r2SCAN gives Al3NbO6 (P21/c) a density of 4.57 g/cm³, an energy above competing phases of 35 meV/atom and a cohesive energy of 6.52 eV/atom. r2SCAN predicts that the (010) surface plane of Rb3AsTeS3 (Pnma) has a surface energy of 0.19 J/m2. r2SCAN predicts that Sr4TaP (P-3m1) has a formation energy of -0.47 eV/atom. r2SCAN predicts that Mn3Pd (P63/mmc) has a magnetic moment of 0.92 μB/atom.